{"formula": "RaCaScSbO6", "sg": "F-43m", "xc": "Hartree-Fock", "remark": "doubtful: it includes the strain energy of another functional's geometry", "ΔE_mix vs. Fm-3m Ra2ScSbO6 and Fm-3m Ca2ScSbO6 [meV atom⁻¹]": 29.74}